- BaCrSeO6 (space group C2), neutral O vacancy (site 3 of 3), 27-atom cell, from the pure elements: MS0 (remark: doubtful: it includes the strain energy of another functional's geometry) ΔEf 2.2 eV
- La9Ru4In5 (space group I4/mmm), neutral Ru interstitial, 36-atom cell, from the pure elements: r²SCAN ΔEf 0.6 eV